DFT results

formula	system	theory	remark	mean Bader charge of the interlayer's O atoms [e]	shortest O-Si distance [Å]	shortest O-Ir distance [Å]
Ir2Si-terminated MnP-type IrSi(101) / 7.3 O atoms per nm² / Ir2Si-terminated MnP-type IrSi(101) junction	listed from the bottom up, close-packed rows parallel, the two leads aligned	r²SCAN	an idealized interface; a lower structure may exist	-1.70	1.59	3.04